Calculated properties

formula & system & theory & remark & result \\
\hline
oxygen interstitial (O_i) in low-density amorphous InGaZnO$_4$, density 5.24 g/cc & at a site where it rests at charge 0 as a peroxide ion, with O bonded to Ga at 1.91 Å, Ga at 1.95 Å, and O bonded to In at 2.17 Å & DD-PBE0 & a learned potential made the glass; not checked against measurements, and a related check on crystals missed; a single hole may be bound too weakly; one site in one model; a lower form of another sort isn't counted & transition level below conduction band (0/-1) 1.17 eV; transition level below conduction band (-1/-2) 1.83 eV; transition level above valence band (0/-1) 2.67 eV; transition level above valence band (-1/-2) 2.01 eV \\
N_O in a-In$_2$O$_3$ & mean over 4 sites with 3 In around the replaced O & hybrid DFT (HSE06) & a learned potential made the glass; not checked against measurements, and a related check on crystals missed; a single hole may be bound too weakly & transition level below conduction band (0/-1) -0.04 eV; transition level above valence band (0/-1) 2.09 eV \\